Simulation summary

Compound & Symmetry & System & Method & ⟨d(Si–O)⟩ over 2 O neighbors of the defect Si [Å] \\
\hline
monoclinic ZrO2 & P21/c & Cl on O's site next to Si on Zr's site, charge +1, at a 3-fold site of O, C1 symmetry & PBEsol at r2SCAN's lattice & 1.749 \\